{"compound": "tungsten disilicide", "space_group": "I4/mmm", "system": "interstitial B diffusion", "method": "RPBE on rescaled r²SCAN geometries", "remark": "not checked against measurements", "diffusion barrier along [001] without ZPE correction [eV]": 1.62, "energy barrier for [001] diffusion with zero-point vibrational energy from r2SCAN [eV]": 1.59}
{"compound": "Ti5Si3", "space_group": "P63/mcm", "system": "O migration by the interstitial mechanism", "method": "r2SCAN meta-GGA", "remark": "not checked against measurements", "diffusion barrier along [001] without ZPE correction [eV]": 2.58, "[001] migration barrier ΔE_mig including zero-point vibrational energy (ZPVE) [eV]": 2.58}